Computed values

Compound  System  Method  Remark  Clamped static relative permittivity perpendicular to the c axis  Static relative permittivity ε_r along c at constant strain
Ga₀.₇₅Sc₀.₂₅N (wurtzite), Lu content 8.33% of cation sites  no applied stress, one SQS realization with cell contents Ga₃₂Sc₁₂Lu₄N₄₈  LDA  not checked against measurements  10.93  13.91
Y-substituted wurtzite AlN (25% of all cation sites) with substitution limited to every second c-plane cation layer  Al₃₆Y₁₂N₄₈ supercell, zero stress  PBEsol  -  10.74  11.27
wz-AlN:Ga,Lu with 12.5% Ga and 12.5% Lu as percentages of all cation sites  no applied stress, one SQS realization with cell contents Al₃₆Ga₆Lu₆N₄₈  r2SCAN  -  8.67  10.33
wurtzite GaN with Y on 50% of the cation sites  stress-free, one quasi-random Ga24Y24N48 cell  HSE06  not checked against measurements  12.57  17.44
wz-Al₀.₆₇Sc₀.₃₃N:Mg,Ti with 2.08% Mg and 2.08% Ti as percentages of all cation sites  no applied stress, one SQS realization with cell contents Al₃₀Sc₁₆TiMgN₄₈  PBEsol  -  10.15  14.52
wz-AlN:Ca,Hf with 16.7% Ca and 16.7% Hf as percentages of all cation sites  (0001) thin film under -1% biaxial strain, one quasirandom Al₃₂Ca₈Hf₈N₄₈ supercell  r2SCAN  not checked against measurements  9.58  12.34
Al₀.₆₇Sc₀.₃₃N (wurtzite), Lu content 4.17% of cation sites  no applied stress, one SQS realization with cell contents Al₃₀Sc₁₆Lu₂N₄₈  LDA  -  9.99  14.37
hexagonal wurtzite Al₀.₇₅Sc₀.₂₅N having Zn on 12.5% of its cation sites and compensating vacancies on 4.17% of its N sites  no applied stress, one SQS realization with cell contents Al₃₀Sc₁₂Zn₆N₄₆  r2SCAN  -  9.62  13.58